PBEsol+DMFT predicts that Ba2CoB2O6 (R-3m, no. 166) ((0001)-plane biaxial strain: +3.6%, cell clamped out of plane) has a maximum dynamically screened moment of a d shell in the paramagnetic state of 2.900 μ_B and a maximum instantaneous local moment of a d shell of 2.917 μ_B. PET-OMat-S (machine-learned potential) gives Sc5AsBi4 (Immm, no. 71) an E_f of -0.76 eV per atom. HSE06+D3 predicts that COS (carbon oxysulfide) (R3m, no. 160) (at 2 GPa) has a computed smallest direct gap of 6.014 eV. v2-sregTM predicts that Cr2S3 (dichromium trisulfide) (R-3c, no. 167) has a net magnetic moment μ of 0.00 μ_B/atom.